Computed values

Ga4AlBP6 (space group Cm) was studied in PBEsol, where its mean first-shell distance ⟨R⟩ for the P site equals 2.283 Å. AlBP2 (space group C2/m) was studied in rev-vdW-DF2, where its mean first-shell distance ⟨R⟩ for the P site equals 1.947 Å. ScAl2B5P8 (space group Cm) was studied in r²SCAN, where its mean first-shell distance ⟨R⟩ for the P site equals 2.105 Å. Within r²SCAN, TaNbP2O10 (space group Pm) (remark: doubtful: the result may have an error that comes from the set-up or the analysis) is found to have a mean first-shell distance ⟨R⟩ for the P site of 1.747 Å. InVP2Cl2 (space group Cm) was studied in PBE+D3(BJ), where its mean first-shell distance ⟨R⟩ for the P site equals 2.451 Å.